rock salt InSe by HSE12s => mean atomic volume 25.0 Å³/atom
La2Y2GePTe2 [Cmmm, #65], 1:1 superlattice by PET-MAD-S 1.6 (machine-learned potential) => mean atomic volume 29.6 Å³/atom
Y2RuZnC [P4/mmm, #123] by r²SCAN => mean atomic volume 19.0 Å³/atom
TaRuCoPt [Pmmm, #47] by r²SCAN => mean atomic volume 14.0 Å³/atom
HfNb2N [P4/nmm, #129] by HSE06 => mean atomic volume 15.0 Å³/atom
Bi2Se2ICl [P3m1], 1 + 1 superlattice by LDA => mean atomic volume 30.1 Å³/atom
Zr2TaVN2 [P4mm, #99] by PET-OMat-S (machine-learned potential) => mean atomic volume 13.7 Å³/atom
FeCoNi2 [Pmm2, #25] by PET-OMat-S (machine-learned potential) => mean atomic volume 11.0 Å³/atom
L12 Ni3Ge [Pm-3m] by MACE-MPA-0 (machine-learned potential) => mean atomic volume 11.4 Å³/atom
Ag2AlGaO4 [P-3m1], 3 + 3 superlattice by MACE-MPA-0 (machine-learned potential) => mean atomic volume 12.0 Å³/atom
AlGaSSe2 [Imm2, #44], 1:1 superlattice by HSE06 => mean atomic volume 27.6 Å³/atom
La2Lu2SiGeO [I4mm, #107], 1:1 superlattice by HSE12s => mean atomic volume 23.4 Å³/atom
HfScNb2 [Cmm2, #35] by HSE06 => mean atomic volume 20.7 Å³/atom
Mo2RuPtSi2 [Pmc21], 1 + 1 superlattice by PBEsol => mean atomic volume 14.0 Å³/atom
Sr2CaNBi [P4/mmm, #123] by PBEsol => mean atomic volume 26.2 Å³/atom
anti-Ruddlesden–Popper Ca4As2O [I4/mmm] by HSE06 => mean atomic volume 22.7 Å³/atom
Hf4AgHgN2 [P-6m2, #187], 1:1 superlattice by PBEsol => mean atomic volume 16.0 Å³/atom
ordered Mg0.5Zn0.5Se [Cmmm, #65], 1:1 superlattice by PBEsol => mean atomic volume 25.5 Å³/atom
CdZn5Se3S3 [R3, #146], 2:2 superlattice by Stillinger-Weber (force field) => mean atomic volume 22.1 Å³/atom
Ca2AgMg [P21/m, #11] by HSE06 => mean atomic volume 30.0 Å³/atom
BiSbNb2O8 [Cm, #8], 2:2 superlattice by PBEsol => mean atomic volume 13.7 Å³/atom
ordered Ba0.5Sr0.5AuP [I-4m2, #119], 1:1 superlattice by PBEsol => mean atomic volume 23.6 Å³/atom
VPdPt [Pmmn], 2 + 2 superlattice by LDA => mean atomic volume 13.7 Å³/atom
ordered Sn0.5Ge0.5S2 [I-4, #82], 1:1 superlattice by WC => mean atomic volume 25.5 Å³/atom